Calculated properties

r2SCAN meta-GGA predicts that hexagonal BiPt$_2$Te in P$\bar{6}$m2 has a states at the Fermi level per eV per atom of its element (Pt 5d) of 0.49, a states at the Fermi level per eV per atom of its element (Bi 6s) of 0.092, a states at the Fermi level per eV per atom of its element (Bi 6p) of 0.29, a states at the Fermi level per eV per atom of its element (Te 5s) of 0.027 and a states at the Fermi level per eV per atom of its element (Te 5p) of 0.73.

r2SCAN+rVV10 predicts that triclinic C$_{18}$H$_{20}$N$_4$ in P$\bar{1}$ has a bulk modulus of 11 GPa.

r2SCAN meta-GGA gives TaNi4Ga in C2/m (remark: metallic, and in good metals electrons carry most of the heat) a bulk over shear modulus of 2.80, a longitudinal sound speed of 5.33 km/s, a transverse sound speed of 2.62 km/s, a mean sound speed of 2.94 km/s, a Debye temperature of 382 K and a minimum lattice thermal conductivity of 1.1 W/(m K).

r2SCAN meta-GGA gives orthorhombic AlAg$_3$Ba$_2$ in Fmmm a plasma frequency of 2.97 eV, a rms Fermi velocity of 3.90 ×10⁵ m/s, a resistivity times mean free path of 25.1 ×10⁻¹⁶ Ω m², a lowest plasma frequency of 2.14 eV, a highest plasma frequency of 3.35 eV and a resistivity times mean free path along best axis of 21.3 ×10⁻¹⁶ Ω m².

r2SCAN+U shifted to the HSE06 gap predicts that orthorhombic NiHgCsF$_6$ in Imma has an onset of direct absorption at 1 per μm of 3.51 eV, a calculated onset above band gap of 0.19 eV, an onset of direct absorption at 10 per μm of 4.81 eV, a direct absorption at 589 nm of 0.00 per μm and an efficiency of an ideal solar cell 0.5 μm thick by direct absorption of 1.1 %.

r2SCAN meta-GGA predicts that rhombohedral PuUN$_2$ in R$\bar{3}$m has an absorption of a small sphere in water (400 to 700 nm) of 19 μm²/μm³ and an absorption of a small sphere in water (700 to 1350 nm) of 5.6 μm²/μm³.

r2SCAN meta-GGA gives orthorhombic Co$_2$Sc$_6$Te in Immm a nearest neighbours (Co–Co) of 2.21 Å, a nearest neighbours (Sc–Co) of 2.50 Å and a nearest neighbours (Sc–Te) of 2.92 Å.

r2SCAN meta-GGA gives monoclinic Sc$_6$PSe$_3$S$_2$ in C2/m a nearest neighbours (Sc–P) of 2.53 Å, a nearest neighbours (Sc–S) of 2.61 Å and a nearest neighbours (Sc–Se) of 2.76 Å.